Calculated properties

According to Meep, on r2SCAN+rVV10, rhombohedral Sc3AsTe2 (R-3m, #166) has an extinction ratio of the wire grid at 365 nm of 21.2 dB and a transmittance of the wire-grid polariser at a wavelength of 365 nm of 68 %.